DFT results

Task: estimate the r²SCAN+rVV10 result for CeTeI (Pmmn).
Answer: net magnetization 0.00 μB/atom

Task: estimate the hybrid DFT (HSE06) result for Sr2Ca2BiSbO (I4mm).
Answer: calculated E_g 1.36 eV

Task: estimate the DFT (r2SCAN) result for BaSrCuGeSi2 (Fmmm).
Answer: electric field gradient V_zz at Ge 5.97 ×10²¹ V/m², electric field gradient asymmetry η at the germanium nucleus 0.39, absolute value of eQV_zz/h at the germanium nucleus 28.3 MHz, frequency of the uppermost Ge NQR line 4.66 MHz, electric field gradient V_zz at Si 2.52 ×10²¹ V/m² and electric field gradient asymmetry η at the silicon nucleus 0.29

Task: estimate the DFT (r2SCAN) result for Y3Pt2 (R-3).
Answer: imaginary part of the interband dielectric function at 3 eV 6.9 and imaginary part of the interband dielectric function at 5 eV 8.1

Task: estimate the r²SCAN+rVV10 shifted to the HSE06 gap result for C11H11N3 (C2).
Answer: photon energy at which the direct absorption coefficient reaches 1 μm⁻¹ 2.85 eV, calculated offset of the absorption onset above the band gap 0.03 eV, photon energy at which the direct absorption coefficient reaches 10 μm⁻¹ 2.90 eV, α_direct at λ = 589 nm 0.00 per μm and ideal solar conversion efficiency of a 0.5 micron thick PV cell without phonon-assisted absorption 5.6 %

Task: estimate the DFT (r2SCAN) result for YFeB14 (Imma).
Answer: elastic constant C11 493 GPa, elastic constant C12 90.7 GPa, elastic constant C13 88.3 GPa, elastic constant C22 405 GPa, elastic constant C23 86.3 GPa and elastic constant C33 515 GPa

Q: What does DFT (r2SCAN) give for MgPd4Cu3 (P4/mmm)?
A: The colour parameter L* is 83, the CIELAB red-green coordinate a* is 0.00, the color parameter b* is 5 and the C* is 5.

Task: estimate the DFT (r2SCAN) result for La2Ni3AuGe4 (P-4m2).
Answer: bulk elastic modulus 118 GPa

Q: What does r²SCAN+rVV10 give for K6OTe2 (P-3m1)?
A: The 3p orbital population per K atom (occupied states) is 6.0, the potassium 3p band centre (filled states only, valence band top at zero) is -13.72 eV, the 2p orbital population per O atom (occupied states) is 5.4, the oxygen 2p band centre (filled states only, valence band top at zero) is -0.18 eV, the 5s orbital population per Te atom (occupied states) is 1.8 and the tellurium 5s band centre (filled states only, valence band top at zero) is -9.25 eV.

Task: estimate the r²SCAN + spin-orbit coupling result for NaPdIO6 (P-31c).
Answer: spin-orbit-induced spin splitting in the valence band 0.00 meV, valence-band spin-splitting strength α_v 0.00 eV Å, conduction-electron spin splitting 0.00 meV and coefficient α of the linear-in-k spin splitting in the conduction band 0.00 eV Å

Q: What does r²SCAN+U give for PbCrNbO6 (P-31c)?
A: The electron effective mass in the ab plane is 1.6 mₑ and the electron mass parallel to the c-axis is 1.5 mₑ.

Q: What does DFT (r2SCAN) give for CsSnPO4 (Pnma)?
A: The electric field gradient V_zz at P is -2.73 ×10²¹ V/m² and the electric field gradient asymmetry η at the phosphorus nucleus is 0.58.

Task: estimate the DFT (r2SCAN) result for Sc2Al (P63/mmc).
Answer: elastic constant C11 147 GPa, elastic constant C12 59.2 GPa, elastic constant C13 25.4 GPa, elastic constant C33 151 GPa and elastic constant C44 52.8 GPa

Task: estimate the hybrid DFT (HSE06) result for RbZnPuF6 (Imma).
Answer: calculated E_g 3.93 eV

Task: estimate the DFT (r2SCAN) result for Eu-151 Moessbauer spectrometry of Eu5Re2O12 (C2/m).
Answer: average isomer shift relative to EuF3 -2.4 mm/s

Task: estimate the DFT (r2SCAN) result for FeZn (P4/mmm).
Answer: magnetic polarization J 1.17 T and degree of spin polarisation at the Fermi energy -38 %